DFT results

formula; space group; case; theory; result
Ta2Mo3C2N3; P-6m2; -; MACE-MPA-0 (machine-learned potential); bulk modulus 382 GPa
K3H2F; Immm; at 4.5 GPa; r2SCAN meta-GGA; "lattice constant a 3.696 Å; lattice constant b 5.218 Å; lattice constant c 11.10 Å; density 2.145 g/cm³; mean distance to the nearest neighbour 2.595 Å; shortest distance from K to its first shell of neighbours 2.581 Å"